Computed values

Formula, Symmetry, Case, Functional, Remark, Result
Sc-Fe-Rh compound Sc4FeRh3, I4/mmm, "neutral vacant Fe site (Va_Fe), 32-atom cell, from the pure elements", DFT-HSE06, doubtful: it includes the strain energy of another functional's geometry, ΔE_f -0.55 eV
TaRhP (tantalum rhodium phosphide), Pnma, "(001)-oriented surface, 10.7 Å film", vdW-DF2, -, electron work function 4.68 eV
Heusler NbRu2Al, -, "Li substitutional on Nb (Li_Nb), 12.5% Li", DFT-r2SCAN, -, DOS within ~0.4 eV of E_F 0.410 states/eV per atom
SnGe8C (11-20), R3m, 3.9 Å film, SOGGA, -, DOS within ~0.2 eV of E_F 0.292 states/eV per atom
HgGa2Se2 (mercury gallium selenide), -, "(010)-cut slab, about 9 Å thick ({11-20} on the underlying hexagonal axes), with Te for the outermost Se", DFT-PBEsol, -, E_vac − E_VBM 4.76 eV
zinc cobaltite, I4_1/amd, "Cd substitutional on Co (Cd_Co), 1 in 8", DFT-PBEsol, -, energy of substitution 1.93 eV
GeBi4Te7, #164, "Bi-site Ir (site 2 of 2), substituted fraction x = 1/12", r²SCAN+rVV10, -, length of lattice vector a 4.330 Å; cell length c 24.09 Å; average of the 6 shortest interatomic distances from the doping site 2.716 Å; atomic volume change ΔΩ/Ω_0 -2.101 %
Ba-Ag-Bi compound BaAgBi, P6_3/mmc, "Sb substitutional on Bi (Sb_Bi), 1 in 8", DFT-r2SCAN, -, calculated energy gap between occupied and unoccupied states 0.000 eV
TaMn2Si (tantalum manganese silicide), Fm-3m, "(110)-oriented surface, 6.2 Å film", DFT-r2SCAN, -, calculated energy band gap 0.00 eV
WMoSTe3, P2_1/m, -, rev-vdW-DF2, -, atomic volume 23.8 Å3/atom
Bi2SSe2, R3m, "2D slab, 1 layer", optB86b-vdW, doubtful, electron affinity χ 5.46 eV
LaIrSb (lanthanum iridium antimonide), P-62m, "(10-10)-oriented surface, 6.5 Å film", optB88-vdW, -, DOS within ~0.2 eV of E_F 0.697 states/eV per atom